## chalcopyrite MgSnAs2, (110) surface, 8.7 Å film
revPBE+D3(BJ) results
E_vac − E_CBM: 4.18 eV